Calculated properties

a-InGaZnO4 at a low density of 4.75 g/cm³, O atom (of a hydroxyl; neighbours Zn at 2.11 Å (which has 4 O), In at 2.24 Å (5 O), Zn at 2.25 Å (4 O); H at 0.975 Å; 0.98 Å from the defect) at interstitial H (charge +1; as a hydroxyl; nearest metals Zn at 2.4 Å, Zn at 2.4 Å, Ga at 2.7 Å, In at 2.9 Å and Zn at 3.4 Å) by LAK ΔSCF on r2SCAN geometries (remark: a learned potential made the glass; without the cell's charged background, about 0.2 eV higher per unit of positive charge) => O 1s core-level binding energy shift relative to the O average in the defect-free film 1.53 eV